Within RPBE, a (001)-oriented surface of Pt2InSb [Pmmn] is found to have an adsorption energy of C by RPBE of 3.82 eV, an adsorption energy of CH3 by RPBE of 0.81 eV and an adsorption energy of C less that of CH3 by RPBE of 3.00 eV.
Within r²SCAN, interstitial He in Zr8N5 [P-4m2] is found to have a binding energy of one added He atom of -2.77 eV, a volume that one added He atom takes up of 4.1 Å³ and a change of the cell's net moment with one He atom added of 0.00 μB.